Calculated properties

| Crystal | Symmetry | System | Method | Remark | Result |
|---|---|---|---|---|---|
| heavily vanadium-doped β-Ga<sub>2</sub>O<sub>3</sub> (C2/m) with dopants occupying 4.17% of the gallium sites (1.6×10²¹ atoms/cm³) | - | neutral dopant in a periodic supercell, site coordinated by 6 O, undoped r2SCAN lattice parameters, C<sub>s</sub> site symmetry, without SOC | HSE06 on r2SCAN geometries | not checked against measurements | proportion of the CBM wavefunction residing on V 0.7 %; minority-minus-majority spin splitting of the conduction band minimum (CBM) 0.011 eV |
| hexagonal La2O3 | P-3m1 | F on O's site next to Si on La's site, charge 0, at a 4-fold site of O, C1 but nearly Cs symmetry, local vibrational mode: the highest of 2 | r2SCAN | its lab check passed, but had no case like this | isotopic shift Δν in the harmonic approximation (³⁰Si relative to ²⁸Si at the Si atom of the defect) -6.2 cm^-1 |
| clean MgO(100) | - | ordered monolayer of the sulfonic acid C8H18O3S (R-SO3H → RSO3* + H*, R = octyl, H* on a surface anion), surface density 4.55 molecules per nm², 2 in each cell | rev-vdW-DF2 | - | N<sub>gauche</sub> in the tails 0 per cell; average number of bonds to the surface 2 per molecule; average O–Mg bond length (molecule–surface) 2.05 Å |
| gaseous GaMe(NHtBu) | - | name: (tert-butylamido)(methyl)gallium | binary-encounter-Bethe (BEB) theory on G0W0 levels//ωB97X-D3(BJ) | not checked against measurements | total ionization cross section at an incident electron energy of 8 eV 0.0988 Å²; total ionization cross section at an incident electron energy of 10 eV 0.618 Å²; total ionization cross section at an incident electron energy of 12 eV 1.36 Å²; total ionization cross section at an incident electron energy of 15 eV 3.50 Å²; total ionization cross section at an incident electron energy of 20 eV 8.28 Å²; total ionization cross section at an incident electron energy of 30 eV 14.9 Å² |
| the reaction AlH2Cl* → AlH2* + Cl* on Al-terminated Ni2Al3(10-11) | - | - | rev-vdW-DF2 | - | Al–Cl distance in the transition state, breaking bond 3.18 Å; ν<sub>imag</sub> of the transition state (magnitude, slab frozen) 44 cm^-1; net Bader charge of the adsorbate at the transition state -1.34 e; ZPE difference between transition state and initial state -0.01 eV |
| gaseous CF3CF=CHF | - | name: (Z)-1,2,3,3,3-pentafluoropropene | G0W0@ωB97X-D3(BJ)//ωB97X-D3(BJ) | - | E<sub>B</sub> of occupied level 1 (numbered from the HOMO, degenerate levels grouped) 11.1 eV; E<sub>B</sub> of occupied level 2 (numbered from the HOMO, degenerate levels grouped) 14.4 eV; E<sub>B</sub> of occupied level 3 (numbered from the HOMO, degenerate levels grouped) 15.5 eV; E<sub>B</sub> of occupied level 4 (numbered from the HOMO, degenerate levels grouped) 15.8 eV; E<sub>B</sub> of occupied level 5 (numbered from the HOMO, degenerate levels grouped) 16.3 eV; E<sub>B</sub> of occupied level 6 (numbered from the HOMO, degenerate levels grouped) 16.9 eV |
| HfSiO<sub>4</sub> (hafnium orthosilicate) | I4<sub>1</sub>/amd | Ti<sub>Hf</sub>–P<sub>Si</sub> complex, charge -2, spin 1/2, about C1 symmetry, nucleus: Ti with 7 O at 2.05 to 2.55 Å, part of the defect and with the most spin | PBEsol on HSE06 geometries | not checked against measurements | nuclear quadrupole coupling constant C<sub>Q</sub> of ⁴⁷Ti -39.7 MHz |
| a-Si<sub>3</sub>N<sub>4</sub> surface model with 4.3 NH<sub>2</sub> sites and 4.3 NH sites per nm² | - | etch step (*N)2(*NH)Si(NH2) + H2O(g) → (*N)2(*NH)Si(OH) + NH3(g) (H2O replacing NH2), reacting Si initially has N nearest neighbors at 1.71, 1.71, 1.81 and 1.85 Å and loses its bond to the one at 1.71 Å, 1.16 nm² cell | HSE06-D3(BJ)//r2SCAN+rVV10 | r2SCAN+rVV10 missed its lab check on barriers; its edge-sharing tetrahedra may be unusually reactive; one patch of a glass that a learned potential made; one site of one small amorphous model; other bonds change too; the surface is metastable, as it has a lower form | activation energy E<sub>a</sub> with respect to the adsorbed reactant state 1.68 eV |
| gas-phase formation of ZrH<sub>3</sub>Cl and AlH<sub>2</sub>Cl from ZrH<sub>2</sub>Cl<sub>2</sub> and AlH<sub>3</sub> via ligand exchange | - | - | ωB97X-D3(BJ) | - | first reactant's reacting Zr–Cl bond length 2.32 Å; BO_Mayer(Zr–Cl) of the reacting bond in reactant 1 1.11; Hirshfeld partial charge on the Zr atom of the first reactant 0.67 e; R_Al–H (reacting bond in reactant 2) 1.59 Å; MBO of the reacting Al–H bond in reactant 2 0.95; Hirshfeld charge of the aluminum atom in the second reactant 0.49 e |
| Ga<sub>2</sub>O<sub>3</sub> in the amorphous phase | - | Ga atom (with a share of the trapped electrons; neighbours O at 1.89, 1.89 and 1.93 Å; nearest metal Ga at 2.54 Å; 4.1 Å from the defect) at interstitial H (charge -1; as a hydroxyl; nearest metals Ga at 2.4 Å, Ga at 2.5 Å, Ga at 2.7 Å, Ga at 2.7 Å and Ga at 2.8 Å) | LAK on r2SCAN geometries | such values missed their lab check; a learned potential made the glass; metals trap two of the electrons | quadrupole interaction constant C_Q of the ⁷¹Ga nucleus -25.3 MHz; quadrupole asymmetry parameter η 0.45 |
| a Si dangling bond (backed by two N and one O) near the interface of Si4O5N2 on Si(001) | - | 1.9 Å into the amorphous Si4O5N2 from interface 1, total charge 0, reaction: Si-H + H2S → Si-SH + H2 | HSE06 | one path at one site in one model; an end point may not be fully relaxed; the products have a lower arrangement; not checked against measurements | FS energy vs. lone neutral passivated center and H<sub>2</sub>S(g) 0.44 eV |
| Si<sub>0.5</sub>Ge<sub>0.5</sub>(100)(2×1) with one Cl per dimer atom | - | etch step (*Ge)2SiCl2 + Cl(g) → (*Ge)SiCl3 + *Ge• (Cl• breaking the Si-Ge back bond, from the Si side; once the site has reacted with 1 Cl2), bonded neighbors of one Si in the initial state: Cl (2.03 Å), Cl (2.09 Å), Ge (2.37 Å), Ge (2.43 Å), lateral cell area 1.22 nm² | rev-vdW-DF2//r2SCAN+rVV10 | r2SCAN+rVV10 missed its lab check on barriers; a higher saddle may lie on the way; includes the strain of a crowded layer; one random arrangement of the alloy; semilocal DFT tends to lower or remove radicals' barriers; the path was followed in a higher electronic state; the saddle covers only a later part of the step; the saddle may be that of another motion | energy barrier from the adsorbed state 0.02 eV |
| O-vacancy defect in an a-In-Mg-O film composition of In:Mg = 5:1 (atomic) | - | averaged over sites | HISS | a learned potential made the glass; not checked against measurements | lowest one-hop vacancy diffusion barrier, q = +2 0.66 eV |
| amorphous ternary oxide containing indium and zinc in a mole ratio of 1 to 2 | - | Zn atom (bonded to 4 O; 2.54 Å from the defect) at interstitial H (charge -1; as a hydroxyl; nearest metals Zn at 2.2 Å, Zn at 2.4 Å, Zn at 2.5 Å, Zn at 2.5 Å and Zn at 2.6 Å) | r2SCAN | not checked against measurements; a learned potential made the glass; it may ionize in a larger cell; metals trap two of the electrons, and in HSE06 such forms are almost never as stable as charge +1; includes a lasting rearrangement of the glass; without the cell's charged background, about 0.2 eV higher per unit of positive charge; with the core hole its sign may differ | Zn 1s binding energy shift without final-state effects, relative to the Zn average in the defect-free film -0.07 eV; initial-state chemical shift of the Zn 1s XPS binding energy from the same atom's defect-free value 0.25 eV |
| rearranged form of amorphous SiO2 with OH | - | one impact of a neutral 25 eV Ar atom, incident along the normal, on a line that passes 1.06 Å from O 2.2 Å below the top and 1.50 Å from Si 2.4 Å below the top, slab at 0 K, depths below the host's highest atom, negative above it | r2SCAN molecular dynamics | the total energy wasn't well conserved; one trajectory, not a mean; a learned potential made the glass | instantaneous slab kinetic energy (t = 270 fs) 7.71 eV |
| SrO-ended tetragonal SrTiO<sub>3</sub>(001) after HBr adsorption at 5.0 per nm² on the bare surface | - | reaction HBr(g) → HBr(surface, split or whole), 1.21 nm² surface cell | rev-vdW-DF2//r2SCAN+rVV10 | not checked against measurements; a rebuilt layer, which a real surface needn't reach | mean energy of reaction for building up this coverage from zero -2.06 eV; mean ΔE<sub>rxn</sub> from 2.5 nm⁻² up to this coverage -1.78 eV |
| polar orthorhombic (Pca21) HfO2 with Ti on 12.5% of the cation sites | - | clamped to the polar phase's (111) plane at -2% biaxial strain, in its own lowest orientation, one quasi-random Hf28Ti4O64 cell | r2SCAN | not checked against measurements | energy relative to the polar orthorhombic Pca2_1 film 0.0 meV per formula unit |
| Pt (platinum) | Fm-3m | solute element Co at the (111)-oriented free surface, unreconstructed vicinal (332), close-packed B-type steps (triangular microfacet), terrace width 12.8 Å, one Co per 8.3 Å of step length, Co adatom at an hcp terrace site | PBEsol | - | perpendicular distance d<sub>⊥</sub> above the bulk-terminated terrace 1.73 Å; minimum Co-Pt distance 2.37 Å |
| bare In0.5Ga0.5As(110) | - | recoil ejection of In from the surface, kick 50° from the outward normal at a random open azimuth to the In atom, which has 3 In-As bonds to the surface and lies 0.71 Å below the highest atom, 1.46 nm² cell at 0 K, one trajectory after a recoil of 9.646 eV | r2SCAN molecular dynamics | may be off, as the trajectory didn't conserve energy well | potential energy gain after 21.21 fs 1.03 eV; potential energy gain after 40.77 fs 1.93 eV; potential energy gain after 63.86 fs 2.39 eV; potential energy gain after 87.7 fs 2.62 eV; potential energy gain after 114.83 fs 2.79 eV; potential energy gain after 139.7 fs 2.89 eV |
| gaseous SnMe(vinyl) | - | name: methyl(vinyl)tin | binary-encounter-Bethe (BEB) theory on G0W0 levels//ωB97X-D3(BJ) | not checked against measurements | total ionization cross section at an incident electron energy of 10 eV 0.575 Å²; total ionization cross section at an incident electron energy of 12 eV 1.69 Å²; total ionization cross section at an incident electron energy of 15 eV 3.47 Å²; total ionization cross section at an incident electron energy of 20 eV 6.66 Å²; total ionization cross section at an incident electron energy of 30 eV 10.7 Å²; total ionization cross section at an incident electron energy of 50 eV 13.3 Å² |
| clean Ru(0001) | - | band of the skeletal bend at CH bonded to two C and two Ru (mixed with the skeletal bend at CH bonded to two C and Ru; Ru-C stretch of CH bonded to two C and Ru; one mode per cell) at the reacting site before the step C5H5* → C5H4* + H* (earlier: Cp is adsorbed alone), cell area 1.0 nm² | PBEsol | not checked against measurements | infrared band strength per cell for out-of-plane polarisation 0.2 km/mol |
| amorphous Ga-Zn oxide (Ga:Zn = 5:1) | - | Ga atom (bonded to 6 O; 3.63 Å from the defect) at an O vacancy with two H 2.7 and 4.2 Å away (charge +2; as one H on metal and a hydroxyl; the missing O was bonded to 3 Ga; the metals nearest to the vacant site are Ga at 2.0 Å, Ga at 2.1 Å, Ga at 2.4 Å, Ga at 2.8 Å and Ga at 3.4 Å) | r2SCAN | not checked against measurements; a learned potential made the glass; without the cell's charged background, about 0.2 eV higher per unit of positive charge; with the core hole its sign may differ | Ga 1s binding energy shift without final-state effects, relative to the Ga average in the defect-free film -0.58 eV; initial-state chemical shift of the Ga 1s XPS binding energy from the same atom's defect-free value -0.24 eV |
| Y- and W-codoped o-Hf<sub>0.5</sub>Zr<sub>0.5</sub>O<sub>2</sub> (Pca2₁), Y at 6.25% and W at 3.12% of the cation sublattice | - | mechanically free, single Zr<sub>15</sub>Hf<sub>14</sub>Y<sub>2</sub>WO<sub>64</sub> SQS, monodomain, long axis as 1, polarization as 3, sign of P taken from the fluorite reference | HSE06 | not checked against measurements | piezoelectric stress coefficient e<sub>33</sub> -1.43 C/m²; piezoelectric stress coefficient e<sub>31</sub> -2.27 C/m²; piezoelectric stress coefficient e<sub>32</sub> -1.69 C/m²; piezoelectric stress coefficient e<sub>15</sub> -0.35 C/m²; piezoelectric stress coefficient e<sub>24</sub> 0.56 C/m² |
| bare Co(0001) | - | ordered monolayer of the carboxylic acid C12H25NO2 (R-COOH → RCOO* + ½ H2, R = 11-aminoundecyl), 5.44 molecules per nm², 2 per cell | optB88-vdW on rev-vdW-DF2 geometries | not checked against measurements; uncertain by about 0.2 μB | Δμ<sub>spin</sub> of the ferromagnetic slab (coated − uncoated) 0.0 μB per molecule |
| diamond cubic Si | Fd-3m | Au on Si's site next to Bi on Si's site, net spin 3 μB at charge +1 and 2 μB at charge 0, in a metastable form at charge 0 | DD-r2SCAN | the spin is unsure; from an extrapolated curve; such barriers missed their lab check, and real ones can be far lower | classical e⁻ capture barrier (CCD curve crossing, q<sub>initial</sub> = +1) 2.12 eV |
| 2H-WS<sub>2</sub> (space group P63/mmc) doped with 2.3×10²¹ cm⁻³ tellurium occupying 6.25% of the sulfur sites | - | neutral dopants periodically arranged in the layered bulk, cell fixed to the undoped r2SCAN+rVV10 one, spin-orbit interaction omitted | LAK on r2SCAN+rVV10 geometries | not checked against measurements | theoretical E<sub>C</sub> − E<sub>V</sub> of the undoped host 1.193 eV |
| TiAl (titanium aluminide) | P4/mmm | L1₀ lattice, pulled along [100], remaining stresses relaxed | PBEsol | not checked against measurements; in r2SCAN an instability sets in before the peak | critical engineering strain ε<sub>c</sub> at peak tensile stress 17.5 % |
| N_O near the interface of an a-SiO<sub>2</sub> layer on a-InGaZnO<sub>4</sub> (model #2) | - | 1.5 Å into the a-InGaZnO<sub>4</sub> from interface 1 | r2SCAN | one site in one model; the glass itself may hold the carrier; the defect moves or rebonds away from this site; an unsure charge correction; the same calculation in HSE06 missed its lab check | trap energy E<sub>T</sub> − E<sub>V</sub> for the +4/+1 transition, with respect to the a-InGaZnO<sub>4</sub> valence band 0.97 eV; trap energy E<sub>T</sub> − E<sub>V</sub> for the +4/0 transition, with respect to the a-InGaZnO<sub>4</sub> valence band 0.97 eV |
| NiAl (nickel monoaluminide) | Pm-3m | point defect Sc<sub>Ni</sub>, rich limits from the elemental reference phases or the onset of spontaneous vacancy formation, neglecting secondary compound phases | optB86b-vdW on r2SCAN geometries | not checked against measurements | solution energy of Sc under Ni-rich conditions, relative to bulk Sc 2.03 eV; solution energy of Sc under Al-rich conditions, relative to bulk Sc 0.96 eV |
| diamond (carbon) | - | point defect Cu<sub>i</sub>, q = -2, 1 unpaired spin, defect density 1e20 cm⁻³, RTA at 300 K without phonon-carrier scattering | HSE06 (partly with r2SCAN force constants) + T-matrix and Boltzmann transport | the same calculation in r2SCAN missed its lab check on dopants that give free carriers; leaves out scattering by the defect's spin or reorientation; from a small supercell, whose images affect the defect strongly | cut-off frequency below which phonon modes account for 50% of the lattice heat conduction 5.5 THz; phonon mean free path (MFP) at which cumulative κ reaches 50% of the total 450 nm |
| fcc Ir(111)/N-terminated rocksalt TaN(111)/fcc Ir(111) heterostructure with a TaN thickness of 7 atomic planes | - | stacking sequence from the bottom, 4:3:4 surface-cell match, coherency strain at most 0.7%, relative azimuthal rotation of close-packed rows between neighbours 30° then 30°, untwinned leads of identical orientation | PBEsol + Landauer transport | the same calculation in r2SCAN missed its lab check on sharp joins of pure metals; an idealized interface; a layer is distorted or partly rebuilt | resistance-area product 28.7 fΩ m²; average electron reflection coefficient 98.2 %; Landauer G/A 0.03427 ×10¹⁵ S/m² |
| gas-phase dissociation Y(NH2)(NEtMe)2 → Y(NEtMe)2 + NH2 | - | - | ωB97M-V//ωB97X-D3(BJ) | not checked against measurements | D_0 4.26 eV |